Simulation summary

EAM (force field) predicts that AgPtTi (P2/m) (remark: doubtful: the cell and its end members may not have kept one structure) has an energy of mixing ΔE_mix (reference states: Pt₂Ag and Ti₂Ag, both in space group Cmmm) of 28.21 meV per atom.